Simulation summary

With HSE06, we obtain for trigonal Pb₆Se₅Te (P3̄m1) a calculated smallest valence-to-conduction band gap at the same k-point of 0.869 eV. With HSE06, we obtain for a (0 0 1) slab of monoclinic ScBiO₃ (P2₁/c) (film thickness 3.8 Å) a calculated smallest valence-to-conduction band gap at the same k-point of 5.304 eV. With HSEsol, we obtain for orthorhombic Ag₂SnSe₃ (Cmc2₁) a calculated smallest valence-to-conduction band gap at the same k-point of 0.703 eV. With HSE06, we obtain for a slab cut parallel to the (010) plane of Sr₂ScSbO₆ (around 11 angstroms thick, outermost oxygen swapped out for sulfur) a calculated smallest valence-to-conduction band gap at the same k-point of 2.198 eV. Calculations on monoclinic CaWO₄ (P2/c) with HSE12+SOC yield a calculated smallest valence-to-conduction band gap at the same k-point of 5.785 eV. With HSE06, we obtain for a (0 1 0) slab of monoclinic ordered In₀.₅Al₀.₅P₀.₅Sb₀.₅ (Cc) (film thickness 17.0 Å) a calculated smallest valence-to-conduction band gap at the same k-point of 1.831 eV. With PBEsol+D3(BJ), we obtain for a slab cut parallel to the (100) plane of Na₃H₂I (around 9 Å in thickness, indices relative to the ordered structure's axes, outermost Na exchanged for Ag) a calculated smallest valence-to-conduction band gap at the same k-point of 2.305 eV. Calculations on rhombohedral Lu₂Te₃ (R3̄) with HISS yield a calculated smallest valence-to-conduction band gap at the same k-point of 2.289 eV. Calculations on a (101̄0) slab of hexagonal ordered Sn₀.₅Ge₀.₅ (P6₃mc) (slab thickness 3.7 Å, H-passivated) with HSE12s yield a calculated smallest valence-to-conduction band gap at the same k-point of 1.856 eV. Calculations on a (112̄0) slab of rhombohedral ordered Ga₀.₈Al₀.₂As₀.₈Sb₀.₂ (R3m) (film thickness 6.1 Å) with r2SCAN yield a calculated smallest valence-to-conduction band gap at the same k-point of 0.591 eV. With N12-SX, we obtain for the (11-20) surface of In3Ga2P4Sb (R3m) (8.2 Å film) a calculated smallest valence-to-conduction band gap at the same k-point of 1.915 eV. With HSE06, we obtain for a (0 0 1) slab of orthorhombic BaAg₂GeS₄ (I222) (film thickness 11.9 Å) a calculated smallest valence-to-conduction band gap at the same k-point of 2.317 eV. With HSE06, we obtain for a (0 1 0) slab of monoclinic PbBiO₂F (P2₁/m) (film thickness 7.7 Å) a calculated smallest valence-to-conduction band gap at the same k-point of 4.018 eV. Calculations on a (0 1 0) slab of monoclinic ordered Mg₀.₅Cd₀.₅S₀.₂₅Te₀.₇₅ (Cm) (film thickness 8.9 Å) with HSE06 yield a calculated smallest valence-to-conduction band gap at the same k-point of 2.774 eV. With HSE12s, we obtain for CdHgZn3Te5 (Cm) a calculated smallest valence-to-conduction band gap at the same k-point of 1.525 eV and a hole effective mass (harmonic mean over directions) of 0.236 m_0. With MS0, we obtain for the (11-20) surface of Li2TlAsI6 (R-3) (10.8 Å film) a calculated smallest valence-to-conduction band gap at the same k-point of 2.112 eV. With HSE06, we obtain for monoclinic ordered MoSe₁.₆Te₀.₄ (Cm) (remark: doubtful: the k-points may have missed a band edge, or a crossing of bands) a calculated smallest valence-to-conduction band gap at the same k-point of 1.837 eV. With HSE06, we obtain for a (1 0 1) slab of tetragonal LaRhAsF (P4/nmm) (film thickness 7.3 Å) a calculated smallest valence-to-conduction band gap at the same k-point of 0.818 eV. Calculations on a (1 1 1) slab of antifluorite Mg₂C (film thickness 12.5 Å) with evGW0@r²SCAN yield a calculated smallest valence-to-conduction band gap at the same k-point of 1.795 eV. With HSE06, we obtain for the (11-20) surface of B3P2As (P3m1) (8.1 Å film) a calculated smallest valence-to-conduction band gap at the same k-point of 1.613 eV. Calculations on rhombohedral ordered Sc₀.₄In₀.₆N (R3m) with r2SCAN yield a calculated smallest valence-to-conduction band gap at the same k-point of 1.141 eV. Calculations on a (101̄0) slab of wurtzite LiBr (film thickness 3.6 Å) with HSE06 yield a calculated smallest valence-to-conduction band gap at the same k-point of 6.365 eV. In the lab, bulk LiBr (NaCl structure, Fm-3m) shows a band gap of 7.6 eV. With rVV10, we obtain for monoclinic Mo₃S₂Se₄ (Cm) a calculated smallest valence-to-conduction band gap at the same k-point of 1.315 eV. Calculations on a (1 1 0) slab of monoclinic NaO₂Cl (C2/c) (film thickness 12.9 Å) with r2SCAN yield a calculated smallest valence-to-conduction band gap at the same k-point of 2.948 eV. With HSE06, we obtain for a (1 0 0) slab of orthorhombic In₂TiO₃ (Pnma) (film thickness 12.0 Å) a calculated smallest valence-to-conduction band gap at the same k-point of 1.802 eV. With HSE06, we obtain for tetragonal LaAgOSe (P4/nmm) a calculated smallest valence-to-conduction band gap at the same k-point of 2.156 eV. With HSE06, we obtain for orthorhombic InI₂ (Pnna) a calculated smallest valence-to-conduction band gap at the same k-point of 2.810 eV. Calculations on tetragonal Tl₂HgSnTe₄ (I4̄2m) with HSE06 yield a calculated smallest valence-to-conduction band gap at the same k-point of 1.036 eV. Calculations on monoclinic In₂GaTeSe₂ (Cm) with HISS yield a calculated smallest valence-to-conduction band gap at the same k-point of 1.530 eV. Calculations on the (11-20) surface of In4P2AsSb (P3m1) (6.4 Å film) with HSE06 yield a calculated smallest valence-to-conduction band gap at the same k-point of 1.510 eV. Calculations on a 2D form of rhombohedral VTe₂H (R3m) (1 monolayer) with HISS yield a calculated smallest valence-to-conduction band gap at the same k-point of 2.150 eV and a hole effective mass (harmonic mean over directions) of 0.329 m_0. Calculations on orthorhombic RbC (Pnma) with HISS+SOC yield a calculated smallest valence-to-conduction band gap at the same k-point of 5.516 eV.